DFT results

We ran r²SCAN+rVV10 on a gain peak (mostly the Sb-H stretch of SbH2 bonded to Ge) in the infrared difference spectrum (after less before, reacting groups only, field normal to the surface, 20 cm-1 line width) of the step SbH3(g) → SbH2* + H* (at the two atoms of one dimer (bare Ge and bare Ge)) on Si(001)-(2×1) surface terminated with hydrogen except at the reaction site (2.4 nm² per periodic cell) (remark: the product may have lower forms) and found that its harmonic vibrational wavenumber ν̃ is 1933 cm^-1.